DFT-r2SCAN gives amorphous Si69Y17P14 oxide (remark: a learned potential made the glass) a low-frequency dielectric constant of 5.61.

DFT-r2SCAN predicts that amorphous 25Ta2O5–50ZrO2–25TiO2 (mol%) (remark: a learned potential made the glass) has a low-frequency dielectric constant of 22.6.